DFT results

DFT (PBEsol) gives tetragonal Ti4Fe5Al (P4/mmm, #123) a calculated VBM–CBM gap of 0.00 eV.

SevenNet-0 (machine-learned potential) predicts that neutral Sb(Ga) in trigonal Pb3Ga3Ge2SbO14 (P321, #150) (46-atom supercell, referenced to the pure elements) has a defect formation energy of 2.51 eV.

HISS gives the (11-20) surface of Ag5Al3 (R3m) (7.3 Å film) a near-Fermi-level density of states (DOS, window half-width ≈ 0.2 eV) of 0.264 states/eV per atom.

DFT (PBEsol) predicts that neutral Hf(Ca) (site 1 of 2) in monoclinic ordered CaHf0.5Zr0.5Sb2 (P2/m, #10) (supercell size: 32 atoms) has a near-Fermi-level density of states (DOS, window half-width ≈ 0.4 eV) of 0.334 states/eV per atom.